First-principles data

Q: What does MACE-MPA-0 (machine-learned potential) give for Ti2NbMoS8 [C2/m]?
A: The formation energy is -0.99 eV atom⁻¹.

Task: estimate the r²SCAN result for B20 CoSi [P213].
Answer: volume per atom 10.5 Å^3/atom